r2SCAN+rVV10 predicts that La2Pt2Te (I4/mmm) has a ρ × λ (worst axis) of 49.6 ×10⁻¹⁶ Ω m².